* β-silicon nitride, Tc substituting for Si (TcSi), net magnetization 1 μB (q = -2), 0 μB (q = -3), metastable geometry for q = -2: r2SCAN (remark: one charge is never the lowest (negative U); such values missed their lab check) E_rel (q = -2, from the q = -3 geometry) 0.74 eV, Huang-Rhys parameter for charge state -2, from the relaxed geometry of charge state -3 17, ħΩ (charge -2, -2/-3 configuration coordinate) 35 meV, E_rel (q = -3, from the q = -2 geometry) 0.77 eV, Huang-Rhys parameter for charge state -3, from the relaxed geometry of charge state -2 17, ħΩ (charge -3, -2/-3 configuration coordinate) 38 meV
* zinc-blende cadmium telluride [F-43m], Ag substituting for Cd (AgCd), total magnetization (μB): 1 for q = 0, 0 for q = -1: HISS (remark: from an extrapolated curve; such values missed their lab check) E_rel (q = 0, from the q = -1 geometry) 0.08 eV, Huang-Rhys parameter for charge state 0, from the relaxed geometry of charge state -1 7.3
* anatase TiO2 [I41/amd], N on O's site, net spin 1 μB at charge +6 and 0 μB at charge +5, in a metastable form at charge +6: HSE06 (remark: it has rearranged away from the named sites; one charge is never the lowest (negative U); an unsure charge correction; from an extrapolated curve; such values missed their lab check) E_rel (q = +5, from the q = +6 geometry) 1.42 eV, Huang-Rhys parameter for charge state +5, from the relaxed geometry of charge state +6 27
* sinoite (disilicon dinitride oxide), Cu substituting for Si (CuSi), total magnetization (μB): 1 for q = -2, 0 for q = -3: HISS (remark: such values missed their lab check) E_rel (q = -2, from the q = -3 geometry) 0.87 eV, Huang-Rhys parameter for charge state -2, from the relaxed geometry of charge state -3 18, ħΩ (charge -2, -2/-3 configuration coordinate) 40 meV, E_rel (q = -3, from the q = -2 geometry) 0.77 eV, Huang-Rhys parameter for charge state -3, from the relaxed geometry of charge state -2 17, ħΩ (charge -3, -2/-3 configuration coordinate) 35 meV
* α-alumina, Pt interstitial defect (Pt(i)), total magnetization (μB): 0 for q = +4, 1 for q = +3: HSE06 (remark: the same atoms are lower as another defect; an unsure charge correction; such values missed their lab check) E_rel (q = +4, from the q = +3 geometry) 1.73 eV, Huang-Rhys parameter for charge state +4, from the relaxed geometry of charge state +3 22, ħΩ (charge +4, +4/+3 configuration coordinate) 71 meV, E_rel (q = +3, from the q = +4 geometry) 1.81 eV, Huang-Rhys parameter for charge state +3, from the relaxed geometry of charge state +4 25, ħΩ (charge +3, +4/+3 configuration coordinate) 65 meV
* zinc-blende gallium arsenide, Na substituting for Ga (NaGa), total magnetization (μB): 0 for q = 0, 1 for q = -1: DD-r²SCAN (remark: the spin is unsure; may be a broken-symmetry spin state; from an extrapolated curve; such values missed their lab check) E_rel (q = 0, from the q = -1 geometry) 0.13 eV, Huang-Rhys parameter for charge state 0, from the relaxed geometry of charge state -1 14
* diamond cubic silicon, complex formed by a substitutional Zn impurity and a substitutional Zn impurity (ZnSi–ZnSi), total magnetization (μB): 2 for q = 0, 1 for q = -1: HSE06 (remark: the spin is unsure; such values missed their lab check) E_rel (q = 0, from the q = -1 geometry) 0.06 eV, Huang-Rhys parameter for charge state 0, from the relaxed geometry of charge state -1 2.5, ħΩ (charge 0, 0/-1 configuration coordinate) 22 meV, E_rel (q = -1, from the q = 0 geometry) 0.05 eV, Huang-Rhys parameter for charge state -1, from the relaxed geometry of charge state 0 2.4, ħΩ (charge -1, 0/-1 configuration coordinate) 22 meV
* cubic yttrium oxide [Ia-3], Fe substituting for Y (FeY), Y site in a shell of 6 O, mean radius 2.28 Å, charge states +1 and 0 with net moments of 4 μB and 5 μB respectively: HSE06 (remark: such values missed their lab check) E_rel (q = +1, from the q = 0 geometry) 1.03 eV, Huang-Rhys parameter for charge state +1, from the relaxed geometry of charge state 0 24, ħΩ (charge +1, +1/0 configuration coordinate) 37 meV, E_rel (q = 0, from the q = +1 geometry) 1.39 eV, Huang-Rhys parameter for charge state 0, from the relaxed geometry of charge state +1 35, ħΩ (charge 0, +1/0 configuration coordinate) 35 meV
* wurtzite gallium nitride, complex formed by a H interstitial defect and a N interstitial (H(i)–N(i)), total magnetization (μB): 1 for q = +1, 0 for q = 0: DD-r²SCAN (remark: such values missed their lab check) E_rel (q = +1, from the q = 0 geometry) 0.99 eV, Huang-Rhys parameter for charge state +1, from the relaxed geometry of charge state 0 24, ħΩ (charge +1, +1/0 configuration coordinate) 37 meV, E_rel (q = 0, from the q = +1 geometry) 0.83 eV, Huang-Rhys parameter for charge state 0, from the relaxed geometry of charge state +1 20, ħΩ (charge 0, +1/0 configuration coordinate) 37 meV
* C (carbon) [Fd-3m], Sn–vacancy pair (SnC–VC), total magnetization (μB): 2 for q = 0, 1 for q = -1: r2SCAN (remark: from an extrapolated curve; such values missed their lab check) E_rel (q = -1, from the q = 0 geometry) 0.02 eV, Huang-Rhys parameter for charge state -1, from the relaxed geometry of charge state 0 0.19
* monoclinic gallium oxide, complex formed by N substituting for O and the O vacancy (NO–VO), on O bonded to 3 Ga at 1.91 Å on average and O bonded to 4 Ga at 2.01 Å on average, magnetization 1 μB per cell at charge 0 and 0 μB per cell at charge -1, not the lowest-energy form at charge -1: HISS (remark: one charge is never the lowest (negative U); such values missed their lab check) E_rel (q = 0, from the q = -1 geometry) 1.40 eV, Huang-Rhys parameter for charge state 0, from the relaxed geometry of charge state -1 46, ħΩ (charge 0, 0/-1 configuration coordinate) 26 meV, E_rel (q = -1, from the q = 0 geometry) 1.27 eV, Huang-Rhys parameter for charge state -1, from the relaxed geometry of charge state 0 41, ħΩ (charge -1, 0/-1 configuration coordinate) 26 meV
* quartz (silica) [P3_221], complex formed by C substituting for Si and a H interstitial defect (C(Si)–H(i)), net magnetization 0 μB (q = +1), 1 μB (q = 0), metastable geometry for q = 0: HISS (remark: one charge is never the lowest (negative U); such values missed their lab check) E_rel (q = +1, from the q = 0 geometry) 2.92 eV, E_rel (q = 0, from the q = +1 geometry) 2.11 eV
* wurtzite zinc oxide, Ru substituting for Zn (RuZn), net magnetization 4 μB (q = +2), 5 μB (q = +1), metastable geometry for q = +2: r2SCAN (remark: from an extrapolated curve; such values missed their lab check) E_rel (q = +2, from the q = +1 geometry) 1.23 eV, E_rel (q = +1, from the q = +2 geometry) 1.76 eV
* cubic SrTiO3 [Pm-3m], interstitial Mo: DD-RSH-CAM (remark: a lower state may be missing; this method missed its lab check on levels) relaxation energy E_rel (hole capture, initial charge +4) 1.05 eV, average phonon energy for hole capture in charge state +4 77 meV, Huang–Rhys factor (lower bound) for hole capture in the +4 charge state 13.6, classical hole capture barrier (q = +4) 0.29 eV, E_em (radiative h⁺ capture, initial charge +4) 1.11 eV
* wurtzite aluminum nitride [P6_3mc], complex formed by Ca substituting for Al and the Al vacancy (CaAl–VAl), total magnetization (μB): 2 for q = +2, 1 for q = +1: DD-r²SCAN (remark: the same atoms are lower as another defect; such values missed their lab check) E_rel (q = +2, from the q = +1 geometry) 0.86 eV, Huang-Rhys parameter for charge state +2, from the relaxed geometry of charge state +1 14, ħΩ (charge +2, +2/+1 configuration coordinate) 53 meV, E_rel (q = +1, from the q = +2 geometry) 0.82 eV, Huang-Rhys parameter for charge state +1, from the relaxed geometry of charge state +2 13, ħΩ (charge +1, +2/+1 configuration coordinate) 54 meV
* InGaZnO4 (IGZO) [P2/m], complex formed by Si substituting for Ga and the Ga vacancy (SiGa–VGa), ordered-cation model, N↑ − N↓ equivalent to 1 μB at q = +1 and 0 μB at q = 0: r2SCAN (remark: one charge is never the lowest (negative U); the spin is unsure; such values missed their lab check) E_rel (q = +1, from the q = 0 geometry) 0.76 eV, Huang-Rhys parameter for charge state +1, from the relaxed geometry of charge state 0 31, ħΩ (charge +1, +1/0 configuration coordinate) 18 meV, E_rel (q = 0, from the q = +1 geometry) 1.34 eV, Huang-Rhys parameter for charge state 0, from the relaxed geometry of charge state +1 58, ħΩ (charge 0, +1/0 configuration coordinate) 20 meV
* monoclinic hafnium oxide, W interstitial defect (W(i)), total magnetization (μB): 1 for q = +3, 0 for q = +2: DD-r²SCAN (remark: such values missed their lab check) E_rel (q = +3, from the q = +2 geometry) 0.90 eV, Huang-Rhys parameter for charge state +3, from the relaxed geometry of charge state +2 26, ħΩ (charge +3, +3/+2 configuration coordinate) 28 meV, E_rel (q = +2, from the q = +3 geometry) 0.87 eV, Huang-Rhys parameter for charge state +2, from the relaxed geometry of charge state +3 25, ħΩ (charge +2, +3/+2 configuration coordinate) 27 meV
* 4H-silicon carbide [P6_3mc], complex formed by O substituting for C and a H interstitial defect (O(C)–H(i)), cubic-like C lattice site (k), N↑ − N↓ = 1 at charge 0 and 0 at charge -1 (moments in μB), local-minimum but not lowest-energy structure at charge 0: HSE06 (remark: from an extrapolated curve; such values missed their lab check) E_rel (q = -1, from the q = 0 geometry) 0.80 eV
* cubic zinc sulfide, S vacancy (VS), total magnetization (μB): 0 for q = 0, 1 for q = -1: DD-r²SCAN (remark: from an extrapolated curve; such values missed their lab check) E_rel (q = -1, from the q = 0 geometry) 0.86 eV, Huang-Rhys parameter for charge state -1, from the relaxed geometry of charge state 0 51
* rutile SnO2 [P42/mnm], C on O's site, net spin 0 μB at charge +6 and 1 μB at charge +5: HSE06 (remark: it has rearranged away from the named sites; the same atoms are lower as another defect; one charge is never the lowest (negative U); an unsure charge correction; from an extrapolated curve; such values missed their lab check) E_rel (q = +5, from the q = +6 geometry) 0.62 eV, Huang-Rhys parameter for charge state +5, from the relaxed geometry of charge state +6 23
* α-germanium, complex formed by a substitutional Bi impurity and a substitutional C impurity (BiGe–CGe), total magnetization (μB): 1 for q = 0, 0 for q = -1: r2SCAN (remark: one charge would lose its carrier to a band; such values missed their lab check) E_rel (q = 0, from the q = -1 geometry) 0.08 eV, Huang-Rhys parameter for charge state 0, from the relaxed geometry of charge state -1 5.2, ħΩ (charge 0, 0/-1 configuration coordinate) 15 meV, ħΩ (charge -1, 0/-1 configuration coordinate) 12 meV, free-to-bound emission linewidth at 0 K (hole capture in charge state -1) 0.10 eV
* zinc-blende ZnSe [F-43m], Au on Zn's site, net spin 1 μB at charge 0 and 0 μB at charge -1: r2SCAN (remark: such values missed their lab check) E_rel (q = 0, from the q = -1 geometry) 0.15 eV, Huang-Rhys parameter for charge state 0, from the relaxed geometry of charge state -1 12, ħΩ (charge 0, 0/-1 configuration coordinate) 10 meV, E_rel (q = -1, from the q = 0 geometry) 0.18 eV, Huang-Rhys parameter for charge state -1, from the relaxed geometry of charge state 0 13, ħΩ (charge -1, 0/-1 configuration coordinate) 11 meV
* zircon-type ZrSiO4, F substituting for O (FO), total magnetization (μB): 0 for q = +1, 1 for q = 0: HSE06 (remark: one charge is never the lowest (negative U); from an extrapolated curve; such values missed their lab check) E_rel (q = 0, from the q = +1 geometry) 0.81 eV, Huang-Rhys parameter for charge state 0, from the relaxed geometry of charge state +1 15
* monoclinic zirconia, Sr substituting for Zr (SrZr), net magnetization 0 μB (q = 0), 1 μB (q = -1), metastable geometry for q = 0: DD-r²SCAN (remark: a lower electronic state was found; one charge is never the lowest (negative U); such values missed their lab check) E_rel (q = 0, from the q = -1 geometry) 2.25 eV, Huang-Rhys parameter for charge state 0, from the relaxed geometry of charge state -1 39, ħΩ (charge 0, 0/-1 configuration coordinate) 55 meV, ħΩ (charge -1, 0/-1 configuration coordinate) 37 meV
* zinc-blende indium phosphide [F-43m], Nb substituting for In (NbIn), total magnetization (μB): 0 for q = +2, 1 for q = +1: r2SCAN (remark: such values missed their lab check) E_rel (q = +2, from the q = +1 geometry) 0.13 eV, Huang-Rhys parameter for charge state +2, from the relaxed geometry of charge state +1 5.5, ħΩ (charge +2, +2/+1 configuration coordinate) 22 meV, E_rel (q = +1, from the q = +2 geometry) 0.13 eV, Huang-Rhys parameter for charge state +1, from the relaxed geometry of charge state +2 5.5, ħΩ (charge +1, +2/+1 configuration coordinate) 22 meV
* hexagonal La2O3 [P-3m1], Ti on La's site, net spin 0 μB at charge -1 and 1 μB at charge -2: r2SCAN (remark: the spin is unsure; a lower electronic state was found; such values missed their lab check) E_rel (q = -1, from the q = -2 geometry) 0.89 eV, Huang-Rhys parameter for charge state -1, from the relaxed geometry of charge state -2 24, ħΩ (charge -1, -1/-2 configuration coordinate) 31 meV, ħΩ (charge -2, -1/-2 configuration coordinate) 23 meV
* HfZrO4 [Pc], Ge on Hf's site, net spin 1 μB at charge +1 and 0 μB at charge 0: HISS (remark: such values missed their lab check) E_rel (q = +1, from the q = 0 geometry) 1.51 eV, Huang-Rhys parameter for charge state +1, from the relaxed geometry of charge state 0 45, ħΩ (charge +1, +1/0 configuration coordinate) 29 meV, E_rel (q = 0, from the q = +1 geometry) 1.60 eV, Huang-Rhys parameter for charge state 0, from the relaxed geometry of charge state +1 49, ħΩ (charge 0, +1/0 configuration coordinate) 29 meV
* zinc-blende Si0.5Ge0.5, complex formed by the Ge vacancy and an O interstitial defect (V(Ge)–O(i)), alloy with ordered site occupancy, spin-only moment 1 μ_B at charge state -1, 0 μ_B at charge state -2: r2SCAN (remark: the same atoms are lower as another defect; such values missed their lab check) E_rel (q = -1, from the q = -2 geometry) 0.12 eV, Huang-Rhys parameter for charge state -1, from the relaxed geometry of charge state -2 8.6, ħΩ (charge -1, -1/-2 configuration coordinate) 14 meV, E_rel (q = -2, from the q = -1 geometry) 0.13 eV, Huang-Rhys parameter for charge state -2, from the relaxed geometry of charge state -1 8.9, ħΩ (charge -2, -1/-2 configuration coordinate) 15 meV
* bixbyite indium oxide [Ia-3], Te substituting for O (TeO), net magnetization 0 μB (q = +6), 1 μB (q = +5), metastable geometry for q = +6: DD-r²SCAN (remark: it has rearranged away from the named sites; a lower state was found; one charge is never the lowest (negative U); an unsure charge correction; from an extrapolated curve; such values missed their lab check) E_rel (q = +5, from the q = +6 geometry) 2.23 eV
* zinc-blende aluminum arsenide, vanadium substituting for Al, total magnetization (μB): 2 for q = 0, 3 for q = -1: r2SCAN (remark: such values missed their lab check) E_rel (q = 0, from the q = -1 geometry) 0.19 eV, Huang-Rhys parameter for charge state 0, from the relaxed geometry of charge state -1 10, ħΩ (charge 0, 0/-1 configuration coordinate) 17 meV, E_rel (q = -1, from the q = 0 geometry) 0.17 eV, Huang-Rhys parameter for charge state -1, from the relaxed geometry of charge state 0 9.3, ħΩ (charge -1, 0/-1 configuration coordinate) 16 meV
* alpha-quartz germanium dioxide, Hf substituting for Ge (HfGe), total magnetization (μB): 1 for q = +1, 0 for q = 0: HISS (remark: from an extrapolated curve; such values missed their lab check) E_rel (q = +1, from the q = 0 geometry) 1.34 eV, Huang-Rhys parameter for charge state +1, from the relaxed geometry of charge state 0 45
* ordered Ga0.875Al0.125As [F-43m], Sr substituting for Ga (SrGa), ordered alloy, 24g site, 4 As neighbours at a mean 2.46 Å: r²SCAN with HSE06 band edges (remark: unreliable, as a larger cell changes the relaxation energy greatly; this method missed its lab check on levels) lattice reorganization energy λ (e⁻ capture, initial q = 0) 0.30 eV, ⟨ħω⟩ (e⁻ capture, initial q = 0) 16 meV